formula & space group & system & functional & remark & surface energy per unit area [J m⁻²] \\
\hline
tetragonal LaRhScSi2 & I-4m2, #119 & (100) slab, thickness t = 8.3 Å & HSE & doubtful: it includes the strain energy of another functional's geometry & 1.65 \\
monoclinic C4HfMoNb2 & C2/m, #12 & (010) slab, thickness t = 4.7 Å & BEEF-vdW & doubtful: it includes the strain energy of another functional's geometry & 3.10 \\
In3Ga2P3Sb2 & Cm & (010) surface, 8.4 Å film & HSE & - & 0.51 \\
rhombohedral AuCu2La & R3m, #160 & (11-20) slab, thickness t = 8.6 Å & GGA-PBEsol & - & 1.19 \\
tetragonal Al5Ni & P4/mmm, #123 & (110) slab, thickness t = 9.9 Å & r2SCAN+rVV10 & - & 1.43 \\
rhombohedral NiPd2Sn4 & R-3m, #166 & (10-11) slab, thickness t = 14.4 Å & GGA-PBEsol & - & 0.91 \\
V2MoFe & Fm-3m & (110) surface, 6.2 Å film & HISS+SOC & doubtful: it includes the strain energy of another functional's geometry & 3.50 \\
tetragonal InMg2SnSr & I4mm, #107 & (100) slab, thickness t = 7.0 Å & HSE & doubtful: it includes the strain energy of another functional's geometry & 0.82 \\
tetragonal Cd2Ge2Sr & I4/mmm, #139 & (100) slab, thickness t = 6.7 Å & rev-vdW-DF2 & doubtful: it includes the strain energy of another functional's geometry & 0.76 \\
Ag2CdSiS3Se & Cm & (010) surface, 11.7 Å film & r²SCAN & - & 0.43 \\
PtSi2 & Pnnm & (110) surface, 12.3 Å film & PET-MAD-S 1.6 (machine-learned potential) & - & 1.58 \\
hexagonal Al3MnSi2Y3 & P-62m, #189 & (10-10) slab, thickness t = 5.9 Å & PET-OMat-S (machine-learned potential) & not the ground state & 1.29 \\
monoclinic AgCdGaTe3 & Cm, #8 & (010) slab, thickness t = 4.4 Å & GGA-PBEsol & - & 0.23 \\
hexagonal Co2GeMn2Si & P-6m2, #187 & (11-20) slab, thickness t = 6.0 Å & SevenNet-0 (machine-learned potential) & - & 1.74 \\
tetragonal Ni8W & I4/mmm, #139 & (001) slab, thickness t = 3.5 Å & GGA-PBEsol & - & 2.81 \\
Y3Au2Ge4 & C2/m & (010) surface, 8.7 Å film & PET-OMat-S (machine-learned potential) & - & 0.87 \\
rhombohedral AlGaSe3 & R3c, #161 & (11-20) slab, thickness t = 12.9 Å & r²SCAN & doubtful: it includes the strain energy of another functional's geometry & 0.26 \\
monoclinic Ge2IrPt & P21/m, #11 & (010) slab, thickness t = 3.7 Å & WC & doubtful: it includes the strain energy of another functional's geometry & 1.24 \\
monoclinic InO4Ta & C2/m, #12 & (001) slab, thickness t = 13.2 Å & HSE & - & 1.09 \\
tetragonal Mo3Nb2Ta & P4/mmm, #123 & (101) slab, thickness t = 12.1 Å & GGA-PBEsol & - & 3.32 \\
tetragonal Co4Sb2Sc & P42/mnm, #136 & (100) slab, thickness t = 3.6 Å & MACE-MPA-0 (machine-learned potential) & - & 1.29 \\
monoclinic CuGa3Ti3 & C2/m, #12 & (100) slab, thickness t = 9.8 Å & DFT-LDA & doubtful: it includes the strain energy of another functional's geometry & 2.52 \\
rhombohedral AgAu2GaSc4 & R-3m, #166 & (11-20) slab, thickness t = 4.7 Å & r²SCAN & - & 1.22 \\
tetragonal InRuSc2 & P4/mmm, #123 & (110) slab, thickness t = 4.6 Å & GGA-PBEsol & - & 1.49 \\